bare monoclinic HfO2(-111), surface Hf atom (bonded to 6 O, and to Xe of the adsorbate; 1.2 Å below the adsorbate-free surface's top heavy atom) beside reacted XeF2 (split into Xe (on Hf) and 2 × F (on Hf)), coverage 0.76 per nm² by PBEsol ΔSCF on r²SCAN+rVV10 geometries (remark: its lab check passed, but had no case like this; other products may be lower; less sure for a transition metal in a compound) => core-level Hf 4f7/2 binding-energy shift (relative to the substrate's own line) 0.18 eV